Computed values

lanthanum lutetium oxide (P3m1, no. 156)
functional: SevenNet-l3i5 (machine-learned potential)
lowest ω_opt(Γ) (< 0 if imaginary): 89.53 cm⁻¹

PbTiBr6, two-dimensional (2D) nanosheet, +3.2% uniaxial strain along a shortest lattice vector
functional: LDA
electron affinity: 5.38 eV

Ta5NbC6 (Pmmm, no. 47), -0.75% biaxial strain in the (001) plane
functional: PBEsol
a: 3.116 angstrom
unit cell dimension b: 4.410 angstrom
c lattice constant: 9.462 angstrom
ρ: 13.66 g/cm3
average nearest-neighbour interatomic distance: 2.205 angstrom
shortest Ta nearest-neighbour distance: 2.205 angstrom

Pb2CuTeO6 (I4/m, no. 87)
functional: PBE+U
hole conductivity effective mass (directional harmonic mean): 0.718 m₀
highest spin moment of any atom: 0.716 Bohr magnetons

BaSn3O4 (Cm, no. 8)
functional: r2SCAN+rVV10
effective mass of electrons: 0.70 m₀

SnGeSi (Pmm2, no. 25)
functional: PBE
electronic density of states near the Fermi level (within about 0.4 eV): 0.091 states/eV per atom

Cd2Mn3O8 (C2/m), +1.5% biaxial strain in the (010) plane
functional: LDA
highest spin moment of any atom: 2.711 Bohr magnetons
E(ε) − E(0): 4.391 meV/atom
avg. in-plane stress (+ = tension): 4.544 GPa

Ti6InAlC2 (P4/mmm), +2.25% shear strain between [001] and [100]
functional: PBE
computed electronic band gap: 0.00 eV